formula; case; method; pre-kick F-Si surface-attachment bond length [Å]; Bader partial charge on the recoil fluorine atom before it is kicked [e]
Si(111), with one Cl on each top Si atom, then modified (Cl replaced by F: 2.6 per nm²); recoil ejection of F from the surface, kick along the outward normal to the F atom, which has 1 F-Si bond to the surface and lies 0.45 Å below the highest atom, 1.15 nm² cell at 0 K; r2SCAN; 1.61; -0.85